{"formula": "nitrided SiO2/Si0.75Ge0.25(110) (strained to Si)", "case": "Si atom (bonded to 1 O at 1.62 Å, 1 N at 1.75 Å and 2 Si at 2.30 to 2.39 Å; 1.8 Å from the defect's centre; 0.8 Å into the Si0.75Ge0.25 from the interface) at an N dangling bond (backed by two Si) (charge 0; spin moment 1 μB; 0.2 Å into the Si0.75Ge0.25 from the interface) in a stack", "xc": "PBEsol ΔSCF on HSE06 geometries", "remark": "atoms' shifts narrowly missed their lab check; one small model of the interface; the defect has rebonded away from its first site; the frozen core made Si's shifts 12% too large in test molecules", "ΔE_init(Si 2p) relative to the mean binding energy inside defect-free Si0.75Ge0.25 [eV]": 0.58, "final-state contribution to the Si 2p binding-energy shift relative to the mean line inside defect-free Si0.75Ge0.25 [eV]": 0.61}
{"formula": "orthorhombic Sb2Se3", "sg": "Pnma, orthorhombic", "case": "F_i", "xc": "r2SCAN+rVV10 with HSE06 band edges", "remark": "a lower state may be missing", "highest stable charge state [e]": 1, "lowest stable charge state [e]": -1}